{"formula": "cubic Fr2AgTlI6", "sg": "Fm-3m", "case": "Sn_Tl, 1 out of 4", "xc": "SCAN+rVV10", "remark": "doubtful", "DOS within ~0.4 eV of EF [states/eV per atom]": 0.270}
{"formula": "1T-TiTe2", "sg": "P-3m1", "xc": "HISS", "DOS within ~0.4 eV of EF [states/eV per atom]": 0.234}
{"formula": "tetragonal AgCu2MnSe4", "sg": "I-42m", "case": "Pb_Mn, 1 out of 4", "xc": "DFT-PBEsol", "DOS within ~0.4 eV of EF [states/eV per atom]": 0.565, "DOS spin polarization near EF [%]": 27.47, "total spin magnetic moment of the cell [μB]": 5.961, "highest spin moment of any atom [μB]": 2.913}
{"formula": "hexagonal TiMoS2Te2", "sg": "P-6m2", "case": "Sb_Mo, 1 out of 4", "xc": "vdW-DF-cx", "DOS within ~0.4 eV of EF [states/eV per atom]": 0.543}
{"formula": "trigonal Sr2Ca4La", "sg": "P3m1", "xc": "PBEsol+SOC", "DOS within ~0.4 eV of EF [states/eV per atom]": 1.439}
{"formula": "tetragonal NbPt9Ga2", "sg": "P4/mmm", "case": "Si_Ga, 1 out of 4", "xc": "HSEsol", "DOS within ~0.4 eV of EF [states/eV per atom]": 0.267}
{"formula": "monoclinic Hf5Ti3C8", "sg": "Cm", "case": "N_C (site 4 of 8), 1 out of 24", "xc": "HISS", "DOS within ~0.4 eV of EF [states/eV per atom]": 0.085}
{"formula": "Zr4S5SeTe2", "sg": "Pm", "case": "N substituting for S (site 5 of 5), 1 in 15", "xc": "optB88-vdW", "DOS within ~0.4 eV of EF [states/eV per atom]": 0.151}
{"formula": "W3VS4Se4", "sg": "Cm", "xc": "HSE06+D3(BJ)", "DOS within ~0.4 eV of EF [states/eV per atom]": 0.204}
{"formula": "Mn4Co8ZnIn3", "sg": "Pm-3m", "xc": "DFT-r2SCAN", "DOS within ~0.4 eV of EF [states/eV per atom]": 0.903, "DOS spin polarization near EF [%]": -46.13, "highest spin moment of any atom [μB]": 3.592}
{"formula": "cubic CaRhCu4", "sg": "F-43m", "case": "Ag_Cu, 1 out of 16", "xc": "DFT-HSE06", "DOS within ~0.4 eV of EF [states/eV per atom]": 0.309}
{"formula": "NbSe2", "sg": "P63/mmc", "case": "Sc substituting for Nb (site 2 of 2), 1 in 12", "xc": "r²SCAN+D3(BJ)", "DOS within ~0.4 eV of EF [states/eV per atom]": 0.570}
{"formula": "Nb2C", "sg": "P-3m1", "case": "O substituting for C, 1 in 9", "xc": "DFT-r2SCAN", "DOS within ~0.4 eV of EF [states/eV per atom]": 0.404}
{"formula": "monoclinic Mg5Ag6Al", "sg": "C2/m", "xc": "DFT-HSE06", "DOS within ~0.4 eV of EF [states/eV per atom]": 0.233}
{"formula": "orthorhombic Sn3Si4Ge7", "sg": "Imm2", "case": "Pb_Si (site 4 of 4), 1 out of 8", "xc": "DFT-PBEsol", "DOS within ~0.4 eV of EF [states/eV per atom]": 0.077}
{"formula": "tetragonal Sc2TiMnSi2", "sg": "P-4m2", "xc": "DFT-PBEsol", "DOS within ~0.4 eV of EF [states/eV per atom]": 0.841, "DOS spin polarization near EF [%]": -4.41, "highest spin moment of any atom [μB]": 1.359}